{"compound": "α-cristobalite SiO2(101) with 4.9 single silanols per nm²", "system": "reaction O-W(NtBu)2(NMe2)* + H2O + H2O → O-W(NtBu)2(OH)* + HNMe2 + H2O (co-reactant's ligand exchange; following O-H* + W(NtBu)2(NMe2)2 → O-W(NtBu)2(NMe2)* + HNMe2; the grafted W is bonded to one O of the surface), 1.63 nm² cell", "method": "transition-state theory on HSE06-D3(BJ)//r²SCAN+rVV10", "remark": "r2SCAN+rVV10 missed its lab check on barriers; the products lie above the transition state", "log10 of the rate constant of crossing the barrier in s⁻¹ (from the adsorbed state, 100 °C)": 5.3, "log10 of the rate constant of crossing the barrier in s⁻¹ (from the adsorbed state, 200 °C)": 6.2, "log10 of the rate constant of crossing the barrier in s⁻¹ (from the adsorbed state, 300 °C)": 6.7, "log10 of the rate constant of crossing the barrier in s⁻¹ (from the adsorbed state, 400 °C)": 7.1}